According to HSEsol, the AgCu2Al (100) surface in Pmmn (d_slab = 8.6 Å) (remark: doubtful: it includes the strain energy of another functional's geometry) has a surface energy σ of 1.37 J/m2.
According to PBEsol, a Pb substitutional on Sn (PbSn) in BaLa2SnO6 in P21/c (1/4 substitution) has a ΔE_sub of 2.58 eV.
At the LDA level, a neutral As-on-Sn antisite in Y10Sn3As3 in P-62m (32-atom cell) shows a density of states within about 0.4 eV of the Fermi energy of 0.762 states/eV per atom.
At the vdW-DF-cx level, As substituting for Si (site 9 of 9) in Ge7Si9 in Cm (1 in 27) shows a theoretical highest occupied to lowest unoccupied eigenvalue gap of 0.000 eV.
At the RS-DDH level, half-Heusler TiRhSb shows a theoretical max. energy gap near E_F of 1.159 eV and a theoretical highest occupied to lowest unoccupied eigenvalue gap of 1.159 eV.
According to rev-vdW-DF2, an atomically thin sheet of GeBiSbTe4 in C2/m (1-layer) has an ionization energy of 5.20 eV.
According to r²SCAN, the V4Cr (10-11) surface in R-3m (d_slab = 6.9 Å) has a workfunction of 3.66 eV.
According to r²SCAN, a Cu substitutional on Ni (CuNi) (site 2 of 3) in Co2Pt2Ni3 in R3m (16.7% Cu substitution) has a density of states within about 0.4 eV of the Fermi energy of 0.961 states/eV per atom, a spin polarisation of the electronic states near the Fermi level of -68.41 % and a maximum site-projected spin moment of 2.020 μ_B.